DFT results

When Bi₃Al₄Sb in I4mm, #107 is calculated with r2SCAN (remark: doubtful: it relaxed to a cell whose proportions differ from the given one's by over 8%), the lowest optical phonon at the zone centre (negative if imaginary) is 22.84 cm⁻¹. We ran PET-MAD-S 1.6 (machine-learned potential) on PbCuAu₂Te₄ in I-42m, #121 and found that its lowest optical phonon at the zone centre (negative if imaginary) is 27.96 cm⁻¹. When FeHfScGe₂ in C2/m, #12 is calculated with PBEsol, the lowest optical phonon at the zone centre (negative if imaginary) is 72.98 cm⁻¹. When BiNa₂CsSe₄ in I-42m, #121 is calculated with PBEsol, the lowest optical phonon at the zone centre (negative if imaginary) is 25.88 cm⁻¹. We ran PET-OMat-S (machine-learned potential) on NbTaGe in P-62m, #189 and found that its lowest optical phonon at the zone centre (negative if imaginary) is -46.11 cm⁻¹. We ran SevenNet-l3i5 (machine-learned potential) on HfTiRhCu3 in P4mm and found that its lowest optical phonon at the zone centre (negative if imaginary) is 86.71 cm⁻¹. When Pd5CuAg4 in P4/mmm is calculated with PET-OMat-S (machine-learned potential), the lowest optical phonon at the zone centre (negative if imaginary) is 39.48 cm⁻¹. We ran MACE-MPA-0 (machine-learned potential) on CuFeMn₈Ti₁₀ in I4/mmm, #139 and found that its lowest optical phonon at the zone centre (negative if imaginary) is 61.21 cm⁻¹.